Simulation summary

a Si vacancy near the interface of Al2O3 on Si(001), 8.6 Å into the Si from interface 1, the upper (001) face of Si against Al2O3, at a site bonded to 4 Si
functional: HSE06
remark: one site in one model
net spin moment (charge state 0): 0.00 μB
shortest distance across the vacancy, Si-Si (charge state 0): 2.85 Å

complex of added sulfur and a trivalent carbon center (back-bonded to three Si) near the interface in SiO₂-covered polar-face 4H-SiC, interface 2 (SiO₂ on the carbon face, (0001̄), of 4H-SiC), 0.9 Å into the 4H-SiC
functional: HSE06
remark: one site in one model
net spin moment (charge state -1): 0.00 μB
length of the S atom's shortest bond, to C (charge state -1): 1.792 Å
intrinsic atomic orbital (IAO) charge of the S atom (charge state -1): -0.33 e

a Ga vacancy near the interface of Si3N4 on the polar faces of Al0.25Ga0.75N, 3.2 Å into the Al0.25Ga0.75N from interface 1, the metal face, (0001), of Al0.25Ga0.75N against Si3N4, at a site bonded to 4 N
functional: HSE06
remark: one site in one model; the defect moves or rebonds away from this site
net spin moment (charge state +2): 1 μB
shortest distance across the vacancy, N-N (charge state +2): 1.25 Å
largest Hirshfeld spin of one atom, on Ga (charge state +2): 0.18 μB

O vacancy decorated with SH near the interface of amorphous HfO₂ on amorphous In₂O₃, 0.6 Å deep in a-In₂O₃, measured from interface 1
functional: HSE06
remark: one site in one model; the passivant doesn't stay bonded at the defect; its depth differs with its charge
net spin moment (charge state +5): 0.00 μB

free-standing 1H-WSe₂ monolayer with one top-face Se monovacancy and a single O atom on the sheet, at the saddle point for passage through the sheet
functional: r²SCAN+rVV10
remark: the highest hop lies on one face, not in the crossing
net spin moment: 0.00 μB

substitutional carbon (C_O) with additional hydrogen near the a-SiO₂/a-InGaZnO₄ heterointerface, 2.5 Å deep in a-InGaZnO₄, measured from interface 2
functional: HSE06
remark: one site in one model; its depth differs with its charge
net spin moment (charge state 0): 1 μB
largest Hirshfeld spin of one atom, on In (charge state 0): 0.44 μB

Al vacancy near the heterointerface of Al₀.₂₅Ga₀.₇₅N grown pseudomorphically on GaN(0001), depth 1.6 Å in Al₀.₂₅Ga₀.₇₅N from interface 1, GaN Ga-face (0001) contacting Al₀.₂₅Ga₀.₇₅N, bonded to 4 N
functional: HSE06
remark: one site in one model
net spin moment (charge state -1): 2 μB
shortest distance across the vacancy, N-N (charge state -1): 3.45 Å
largest Hirshfeld spin of one atom, on N (charge state -1): 0.74 μB

Zn-site Sn near the a-Al₂O₃/a-InGaZn₄O₇ interface, a-InGaZn₄O₇ side, 1.4 Å from interface 2, site with 4 O nearest neighbors
functional: HSE06
remark: one site in one model
net spin moment (charge state 0): 0.00 μB
length of the Sn atom's shortest bond, to O (charge state 0): 2.095 Å
intrinsic atomic orbital (IAO) charge of the Sn atom (charge state 0): 1.11 e

an Al vacancy near the interface of pseudomorphic Al0.5Ga0.5N on GaN(0001), 4.1 Å into the Al0.5Ga0.5N from interface 1, the Ga face, (0001), of GaN against Al0.5Ga0.5N, at a site bonded to 4 N
functional: HSE06
remark: one site in one model; the defect moves or rebonds away from this site
net spin moment (charge state +4): 1 μB
shortest distance across the vacancy, N-N (charge state +4): 1.26 Å
largest Hirshfeld spin of one atom, on N (charge state +4): 0.75 μB

single H₂S on free-standing 1L 1H-MoS₂ (one molecule) with one Mo and all six of its S neighbours missing, split apart and chemisorbed
functional: rev-vdW-DF2 on r²SCAN+rVV10 geometries
remark: one such state, which may not be the lowest
net spin moment: 2 μB
size of the largest atomic moment that opposes the main one (in its PAW sphere): 0.20 μB
size of the largest atomic moment (in its PAW sphere): 0.47 μB

N-decorated O vacancy near the SiO₂/Si(001) interface in model 3, located in Si, interface 1 at a distance of 0.3 Å
functional: HSE06
remark: one site in one model
net spin moment (charge state -1): 0.00 μB
length of the N atom's shortest bond, to Si (charge state -1): 1.629 Å
intrinsic atomic orbital (IAO) charge of the N atom (charge state -1): -1.13 e

N vacancy with added F near the interface of Si₃N₄ on the polar faces of GaN, interface 1 (Si₃N₄ on Ga-polar GaN(0001)), 1.4 Å into the GaN
functional: HSE06
remark: one site in one model
net spin moment (charge state 0): 0.00 μB
length of the F atom's shortest bond, to Ga (charge state 0): 1.893 Å
intrinsic atomic orbital (IAO) charge of the F atom (charge state 0): -0.46 e

O-site N near the a-HfO₂/a-InGaZn₄O₇ interface, mixed Ga/Zn coordination (1 Ga, 2 Zn), 4.0 Å inside a-InGaZn₄O₇ from interface 2
functional: HSE06
remark: one site in one model
net spin moment (charge state +4): 1 μB
length of the N atom's shortest bond, to O (charge state +4): 1.309 Å
intrinsic atomic orbital (IAO) charge of the N atom (charge state +4): 0.12 e
largest Hirshfeld spin of one atom, on N (charge state +4): 0.50 μB

interstitial hydrogen near the SiO₂-on-Si₀.₇₅Ge₀.₂₅(110) interface, Si₀.₇₅Ge₀.₂₅ strained to Si, 0.3 Å into Si₀.₇₅Ge₀.₂₅ from interface 1, Si coordination 2 (charge +1) and 1 (charge -1)
functional: HSE06
remark: one site in one model
net spin moment (charge state +1): 0.00 μB
length of the H atom's shortest bond, to Si (charge state +1): 1.619 Å
intrinsic atomic orbital (IAO) charge of the H atom (charge state +1): -0.17 e

hydrogen interstitial (H_i) in the vicinity of the monolayer MoS₂/a-SiO₂ interface, 0.4 Å on the monolayer MoS₂ side of interface 1, bonded to 1 oxygen at charge +1 but to 1 sulfur at charge -1
functional: HSE06+D3(BJ)
remark: one site in one model
net spin moment (charge state -1): 0.00 μB
length of the H atom's shortest bond, to S (charge state -1): 1.389 Å
intrinsic atomic orbital (IAO) charge of the H atom (charge state -1): 0.03 e

O vacancy with added H near the amorphous La₂O₃/amorphous SiO₂ interface, 3.1 Å deep in a-La₂O₃, measured from interface 1
functional: HSE06
remark: one site in one model
net spin moment (charge state +1): 0.00 μB
length of the H atom's shortest bond, to La (charge state +1): 2.355 Å
intrinsic atomic orbital (IAO) charge of the H atom (charge state +1): -0.32 e

Y on W's site beside an adatom of H in free-standing monolayer 2H-WS2
functional: HSE06
remark: the same atoms are lower as another defect; the spin is unsure; such sites, shapes and spins missed their lab check
net spin moment (charge +1): 1 μB

interstitial Ga in Si-rich a-SiN:H (13 at.% H), q = +1, cell-to-cell mean
functional: r2SCAN
remark: the glass is a bond-switching model
net spin moment (at the transition state of migration): 0.0 μB
distance from Ga to its nearest atom (at the transition state of migration): 1.82 Å
strain energy of the glass (at the transition state of migration): 2.83 eV

missing O atom near the interface of noncrystalline SiO₂ with the β-Ga₂O₃(2̄01) surface, a-SiO₂ side, 3.1 Å from interface 2, site with 2 Si nearest neighbors
functional: HSE06
remark: one site in one model
net spin moment (charge state +1): 1 μB
shortest distance across the vacancy, Si-Si (charge state +1): 4.16 Å
largest Hirshfeld spin of one atom, on Si (charge state +1): 0.63 μB

As dangling bond (backed by two Ga) with added OH near the interface of Al2O3 on As-terminated GaAs(001), 0.7 Å beneath the top (001) surface of GaAs, As-terminated, in contact with Al₂O₃, interface 1
functional: HSE06
remark: one site in one model; the passivant doesn't stay bonded at the defect; the defect moves or rebonds away from this site
net spin moment (charge state 0): 0.00 μB

regular Hf atom (as a self-trapping site) near the interface of HfO2/SiO2 on Si0.75Ge0.25(001) strained to Si, 0.7 Å into the amorphous SiO2 from interface 2, the first interface of SiO2 with HfO2, at a site bonded to 5 O
functional: HSE06
remark: one site in one model
net spin moment (charge state -1): 1 μB
largest Hirshfeld spin of one atom, on Hf (charge state -1): 0.74 μB

As at the Al site near the cation-terminated In₀.₅Ga₀.₅As(001) interface with Al₂O₃ on top, 3.2 Å into the amorphous Al2O3 from interface 1, the upper cation-terminated (001) face of In0.5Ga0.5As against Al2O3, at a site bonded to 4 O
functional: HSE06
remark: one site in one model
net spin moment (charge state +1): 1 μB
length of the As atom's shortest bond, to O (charge state +1): 1.711 Å
intrinsic atomic orbital (IAO) charge of the As atom (charge state +1): 1.65 e
largest Hirshfeld spin of one atom, on O (charge state +1): 0.31 μB

interstitial oxygen near the interface between amorphous Al₂O₃ and the underlying amorphous SiO₂, 0.5 Å deep in a-Al₂O₃ from interface 2, 1 O + 1 Si bonded in charge state +1, 1 Al + 1 Si bonded in charge state -2
functional: HSE06
remark: one site in one model
net spin moment (charge state 0): 0.00 μB
length of the O atom's shortest bond, to O (charge state 0): 1.475 Å
intrinsic atomic orbital (IAO) charge of the O atom (charge state 0): -0.45 e

As vacancy near the heterointerface of In₀.₅Ga₀.₅As grown pseudomorphically on InP(001), 3.7 angstroms inside the In₀.₅Ga₀.₅As from interface 1, at a site with 2 Ga and 2 In bonds
functional: HSE06
remark: one site in one model
net spin moment (charge state 0): 1 μB
shortest distance across the vacancy, In-In (charge state 0): 3.02 Å
largest Hirshfeld spin of one atom, on Ga (charge state 0): 0.33 μB

C-for-Si substitution in the near-interface region of the Al₂O₃/4H-SiC(0001) stack, Al₂O₃/4H-SiC(0001) (Si-face), interface 1, depth 1.0 Å in the 4H-SiC, coordinated by 3 C + 1 O
functional: HSE06
remark: one site in one model
net spin moment (charge state +1): 1 μB
length of the C atom's shortest bond, to O (charge state +1): 1.286 Å
intrinsic atomic orbital (IAO) charge of the C atom (charge state +1): 0.40 e
largest Hirshfeld spin of one atom, on C (charge state +1): 0.56 μB

N vacancy near the interface of SiO₂ on the polar faces of Al₀.₂₅Ga₀.₇₅N, d = 5.9 Å from interface 2 into Al₀.₂₅Ga₀.₇₅N, (0001̄) N-face of Al₀.₂₅Ga₀.₇₅N abutting SiO₂, NN: 2 Al + 2 Ga
functional: HSE06
remark: one site in one model
net spin moment (charge state 0): 1 μB
shortest distance across the vacancy, Al-Ga (charge state 0): 2.91 Å
largest Hirshfeld spin of one atom, on Ga (charge state 0): 0.20 μB

Si dangling bond (Si_3≡Si•) with added S near the HfO₂/Si(001) interface, top interface HfO₂/Si(001), no. 1, 0.6 Å on the Si side
functional: HSE06
remark: one site in one model; the passivant also bonds to other atoms
net spin moment (charge state +1): 0.00 μB
length of the S atom's shortest bond, to Si (charge state +1): 2.139 Å
intrinsic atomic orbital (IAO) charge of the S atom (charge state +1): -0.37 e

a Ge vacancy near the interface of GeO2 on Ge(001), 0.1 Å into the amorphous GeO2 from interface 2, at a site bonded to 1 Ge + 3 O
functional: HSE06
remark: one site in one model
net spin moment (charge state +2): 0.00 μB
shortest distance across the vacancy, O-Ge (charge state +2): 1.75 Å

O vacancy with 2 La substituting for 2 neighboring Hf near the a-HfO₂/a-SiO₂ interface, 1.2 Å deep in a-HfO₂, measured from interface 1
functional: HSE06
remark: one site in one model
net spin moment (charge state -1): 1 μB
largest Hirshfeld spin of one atom, on La (charge state -1): 0.33 μB

interface-adjacent O interstitial in the Al₂O₃/Al₀.₂₅Ga₀.₇₅N(0001) heterostructure, 0.5 Å into the Al0.25Ga0.75N from interface 1, the Ga face, (0001), of Al0.25Ga0.75N against Al2O3, bonded to 1 Al + 3 Ga at charge +2, bonded to 1 Al + 2 Ga at charge -2
functional: HSE06
remark: one site in one model; its depth differs with its charge
net spin moment (charge state -1): 1 μB
length of the O atom's shortest bond, to Ga (charge state -1): 1.800 Å
intrinsic atomic orbital (IAO) charge of the O atom (charge state -1): -0.77 e
largest Hirshfeld spin of one atom, on N (charge state -1): 0.69 μB

O vacancy with added S near the amorphous ZrO₂/amorphous Al₂O₃ interface, 0.1 Å deep in a-Al₂O₃, measured from interface 1
functional: HSE06
remark: one site in one model
net spin moment (charge state 0): 0.00 μB
length of the S atom's shortest bond, to Al (charge state 0): 2.206 Å
intrinsic atomic orbital (IAO) charge of the S atom (charge state 0): -0.47 e

system of one C atom and a single unsupported 1H-WSe₂ sheet without defects, where the atom lands
functional: HSE06-D3(BJ) on r²SCAN+rVV10 geometries
net spin moment: 2 μB
theoretical gap between the filled and empty levels at Γ (in a periodic sheet of 81 atoms): 1.27 eV